First-principles data

1. trigonal GeAl₂ZrO₆ in #164: DFT (PBEsol) lowest optical phonon at the zone centre (negative if imaginary) -92.07 cm⁻¹
2. TaRhCo in P63/mmc, +1.5% biaxial strain in the (0001) plane: MACE-MPA-0 (machine-learned potential) lowest optical phonon at the zone centre (negative if imaginary) 72.38 cm⁻¹
3. tetragonal CaZnW₂O₈ in #82: vdW-DF-cx (remark: doubtful: the cell and its end members may not have kept one structure) energy of mixing from CaWO4 and ZnWO4 in the I41/a structure 20.98 meV/atom
4. tetragonal NaInTe₂ in #115: DFT (PBEsol) (remark: doubtful) static permittivity 9.4
5. trigonal Zr₃VIn₂C₂ in #156: DFT-LDA calculated band gap 0.00 eV
6. trigonal ZrHf₂SSe₅ in #156, under 1 GPa pressure: HSE06 hybrid DFT calculated smallest direct gap 1.719 eV
7. hexagonal TiNbAl in #194: r2SCAN meta-GGA energy of formation -0.38 eV/atom
8. rhombohedral BiSb₃Se₂Te₄ in #160: MN15 calculated band gap 1.29 eV